{"formula": "amorphous Ga-Zn oxide (Ga:Zn = 1:1)", "case": "O atom (neighbours Ga at 1.89 Å (which has 4 O), Ga at 1.94 Å (4 O), Zn at 2.05 Å (5 O), Ga at 2.26 Å (5 O); 3.7 Å from the defect) at an O vacancy holding one H (charge +1; as H on metal; the missing O was bonded to 2 Ga and 2 Zn; nearest metals Zn at 1.6 Å, Zn at 1.9 Å, Ga at 3.1 Å, Zn at 3.1 Å and Ga at 3.2 Å)", "xc": "r²SCAN ΔSCF", "remark": "not checked against measurements; a learned potential made the glass; includes a lasting rearrangement of the glass; without the cell's charged background, about 0.2 eV higher per unit of positive charge", "core-level O 1s binding-energy shift (relative to its element's mean in the defect-free film) [eV]": 0.37}
{"formula": "amorphous In-Zn oxide (In:Zn = 1:1)", "case": "O atom (neighbours In at 2.09 Å (which has 4 O), In at 2.12 Å (5 O), In at 2.19 Å (6 O), Zn at 2.30 Å (5 O); 2.5 Å from the defect) at interstitial H (charge -1; as H on metal; nearest metals In at 2.0 Å, In at 2.0 Å, Zn at 2.8 Å, In at 2.9 Å and In at 3.8 Å)", "xc": "HSE06 ΔSCF on r²SCAN geometries", "remark": "not checked against measurements; a learned potential made the glass; usually not the lowest form at this charge; without the cell's charged background, about 0.2 eV higher per unit of positive charge", "core-level O 1s binding-energy shift (relative to its element's mean in the defect-free film) [eV]": -0.50}
{"formula": "InGaZnO4 (amorphous)", "case": "O atom (of a hydroxyl; neighbours Zn at 2.04 Å (which has 4 O), Zn at 2.09 Å (5 O), In at 2.15 Å (6 O); H at 0.987 Å; 0.99 Å from the defect) at interstitial H (charge +1; as a hydroxyl; nearest metals Zn at 2.4 Å, Zn at 2.5 Å, Zn at 2.6 Å, In at 2.7 Å and Zn at 2.9 Å)", "xc": "r²SCAN ΔSCF", "remark": "a learned potential made the glass; includes a lasting rearrangement of the glass; without the cell's charged background, about 0.2 eV higher per unit of positive charge", "core-level O 1s binding-energy shift (relative to its element's mean in the defect-free film) [eV]": 1.47}
{"formula": "monoclinic HfO2", "sg": "No. 14", "case": "Na incorporated on the Hf sublattice (NaHf), charge -3, atom: O with 2 Hf at 1.94 to 2.02 Å and 1 Na at 2.21 Å, 2.2 Å from the defect", "xc": "r²SCAN ΔSCF", "remark": "such values missed their lab check", "core-level O 1s binding-energy shift (relative to the same site in the perfect crystal) [eV]": -1.44, "core-level O 1s binding-energy shift (relative to the mean over O's sites in the perfect crystal) [eV]": -1.68, "initial-state part of the O 1s shift (relative to the same site in the perfect crystal) [eV]": -1.42, "final-state (screening) part of the O 1s shift (relative to the same site in the perfect crystal) [eV]": -0.02}
{"formula": "structural model 3 of SiO2 on (001)-oriented Si", "case": "O atom (bonded to 2 Si at 1.61 to 1.68 Å with an angle of 134°; 3.3 Å from the defect's centre; 0.8 Å into the amorphous SiO2 from the interface) at a Si dangling bond (backed by three Si) (charge -1; 0.6 Å into the Si from the interface) in a stack", "xc": "r²SCAN ΔSCF on HSE06 geometries", "remark": "atoms' shifts narrowly missed their lab check; one small model of the interface", "core-level O 1s binding-energy shift (relative to the same atom without the defect) [eV]": -0.57}
{"formula": "amorphous Al2O3 surface at a coverage of 7.2 OH per nm²", "case": "O atom (bonded to O and Al of the surface; accepting an H bond from O) of adsorbed atomic O, coverage 0.90 per nm²", "xc": "HSE06 ΔSCF on r²SCAN+rVV10 geometries", "remark": "not checked against measurements; one small patch, and a learned potential made the glass; the surface is metastable, as it has a lower form; at best metastable, as a reacted form is lower; a bond of the surface opens; less sure, as electrons probably drifted into a level that the hole pulls down", "core-level O 1s binding-energy shift (relative to O bonded to 2 H in gaseous H2O) [eV]": -2.21}
{"formula": "HfO2/SiO2 on Si(110)", "case": "O atom (bonded to 2 Si at 1.64 to 1.67 Å and 1 Hf at 2.21 Å; 0.5 Å into the amorphous SiO2 from the SiO2/HfO2 interface nearest the channel's upper face) in a stack", "xc": "r²SCAN ΔSCF on HSE06 geometries", "remark": "atoms' shifts narrowly missed their lab check; one small model of the interface", "core-level O 1s binding-energy shift (relative to the mean line inside the amorphous SiO2 on the channel's upper face) [eV]": 0.77}
{"formula": "amorphous In-Ga-Zn-O (In:Ga:Zn = 2:1:2)", "case": "O atom (of a hydroxyl; neighbours Ga at 1.93 Å (which has 5 O), Zn at 2.12 Å (5 O), In at 2.27 Å (5 O); H at 1.017 Å; 1.02 Å from the defect) at an O vacancy holding two H (charge +2; as one H on metal and a hydroxyl; the missing O was bonded to 2 In, 1 Ga and 1 Zn; nearest metals Zn at 1.9 Å, In at 2.2 Å, Ga at 2.4 Å, In at 2.6 Å and Zn at 3.2 Å)", "xc": "LAK ΔSCF on r²SCAN geometries", "remark": "a learned potential made the glass; without the cell's charged background, about 0.2 eV higher per unit of positive charge", "core-level O 1s binding-energy shift (relative to its element's mean in the defect-free film) [eV]": 1.87}
{"formula": "Ga2O3 (amorphous)", "case": "O atom (of a hydroxyl; neighbours Ga at 1.96 Å (which has 5 O), Ga at 2.12 Å (4 O); H at 0.967 Å; 0.97 Å from the defect) at interstitial H (charge -1; as a hydroxyl; nearest metals Ga at 2.4 Å, Ga at 2.7 Å, Ga at 3.6 Å, Ga at 3.7 Å and Ga at 3.7 Å)", "xc": "LAK ΔSCF on r²SCAN geometries", "remark": "a learned potential made the glass; metals trap two of the electrons, and in HSE06 such forms are almost never as stable as charge +1; without the cell's charged background, about 0.2 eV higher per unit of positive charge", "core-level O 1s binding-energy shift (relative to its element's mean in the defect-free film) [eV]": 0.18}
{"formula": "amorphous In-Ga-Zn-O (In:Ga:Zn = 3:1:2)", "case": "O atom (neighbours Ga at 1.85 Å (which has 4 O), Zn at 2.04 Å (4 O), In at 2.19 Å (6 O)), defect-free, quenched sample 1", "xc": "LAK ΔSCF on r²SCAN geometries", "remark": "not checked against measurements; a learned potential made the glass", "core-level O 1s binding-energy shift (relative to its element's mean in the defect-free film) [eV]": -0.14}
{"formula": "hydroxylated α-cristobalite SiO2(101) (single silanols, 4.9 OH/nm²)", "case": "O atom (in C8H21HfN2O2; bonded to H and C; accepting 2 H bonds from O, donating an H bond to O) of the adsorbed product of the step O-Hf(NEtMe)3* + glycol → O-Hf(NEtMe)2(OCH2CH2OH)* + HNEtMe (earlier: Hf(NEtMe)4 binds at O-H and loses NEtMe as HNEtMe), coverage 0.61 per nm²", "xc": "PBEsol ΔSCF on r²SCAN+rVV10 geometries", "remark": "not checked against measurements; the product may have lower forms", "core-level O 1s binding-energy shift (relative to O bonded to H and C in gaseous glycol, the mean over its unlike such atoms) [eV]": 0.18}
{"formula": "Al2O3 on In0.5Ga0.5As(001) with cation termination", "case": "O atom (bonded to 3 Al at 1.75 to 1.98 Å; 2.6 Å from the defect's centre; 5.8 Å into the amorphous Al2O3 from the interface) at an O vacancy (charge 0; 4.5 Å into the amorphous Al2O3 from the interface) in a stack", "xc": "PBEsol ΔSCF on HSE06 geometries", "remark": "atoms' shifts narrowly missed their lab check; one small model of the interface; the alloy is an ordered stand-in", "core-level O 1s binding-energy shift (relative to the mean line inside the amorphous Al2O3 without the defect) [eV]": -0.36, "initial-state part of the O 1s shift (relative to the mean line inside the amorphous Al2O3 without the defect) [eV]": 0.03, "final-state (screening) part of the O 1s shift (relative to the mean line inside the amorphous Al2O3 without the defect) [eV]": -0.39}
{"formula": "ZrO2 on Al2O3 (both amorphous)", "case": "O atom (bonded to 3 Al at 1.77 to 1.84 Å; 2.6 Å from the defect's centre; 3.8 Å into the amorphous Al2O3 from the interface) at an O vacancy (charge +2; 5.2 Å into the amorphous Al2O3 from the interface) in a stack", "xc": "r²SCAN ΔSCF on HSE06 geometries", "remark": "atoms' shifts narrowly missed their lab check; one small model of the interface; includes a wider rearrangement of the stack; includes this model's interface dipole", "core-level O 1s binding-energy shift (relative to the mean line inside the amorphous ZrO2 without the defect) [eV]": 1.35}
{"formula": "amorphous Al2O3 on amorphous In3GaZn2O8", "case": "O atom (bonded to 1 H at 1.00 Å, 1 Al at 2.04 Å and 2 In at 2.16 to 2.48 Å; bonded to the added H; 0.7 Å into the amorphous In3GaZn2O8 from the interface) at an O vacancy with added 2 H (charge +3; spin moment 1 μB; 1.9 Å into the amorphous In3GaZn2O8 from the interface) in a stack", "xc": "r²SCAN ΔSCF on HSE06 geometries", "remark": "atoms' shifts narrowly missed their lab check; one small model of the interface; the mean of any spin-split line; includes a wider rearrangement of the stack; the passivant doesn't stay bonded at the defect", "core-level O 1s binding-energy shift (relative to the same atom without the defect) [eV]": 2.03}
{"formula": "a-HfO2/1L-WS2 heterostructure", "case": "O atom (bonded to 3 Hf at 2.03 to 2.10 Å; 6.3 Å into the amorphous HfO2 from the interface) in a stack", "xc": "HSE06 ΔSCF on HSE06+D3(BJ) geometries", "remark": "atoms' shifts narrowly missed their lab check; one small model of the interface", "core-level O 1s binding-energy shift (relative to the mean line inside the amorphous HfO2) [eV]": -0.03}
{"formula": "Si0.75Ge0.25(001) channel strained to Si with HfO2/SiO2 as gate dielectric", "case": "O atom (bonded to 2 Si at 1.64 to 1.68 Å with an angle of 143°; 5.7 Å from the defect's centre; 0.1 Å into the Si0.75Ge0.25 from the Si0.75Ge0.25/SiO2 interface at the channel's upper face) at interstitial H (charge -1; 1.4 Å into the amorphous SiO2 from the Si0.75Ge0.25/SiO2 interface at the channel's upper face) in a stack", "xc": "HSE06 ΔSCF", "remark": "atoms' shifts narrowly missed their lab check; one small model of the interface; the alloy is an ordered stand-in; includes this model's interface dipole", "core-level O 1s binding-energy shift (relative to the mean line inside the amorphous SiO2 on the channel's upper face without the defect) [eV]": -1.41}